When the neutral point defect v(Ti) (site 3 of 3) in Ti3NbCN3 (#160) (calculated in a cell of 32 atoms) is calculated with DFT (PBEsol), the average nearest-neighbor outward relaxation at the defect site is 0.079 Å and the max. displacement of host atoms is 0.107 Å.